Simulation summary

Crystal & Space group & Case & Functional & Remark & ΔE_sub [eV] \\
\hline
ZrTiTa2N4 & Pmm2 & hafnium-on-titanium substitution, 1 out of 4 & PET-MAD-S 1.6 (machine-learned potential) & - & -0.11 \\
SrGa6 & P4/mmm & Hg substituting for Ga (3-fold site), 1 in 24 & r²SCAN+SOC & doubtful: it includes the strain energy of another functional's geometry & 0.10 \\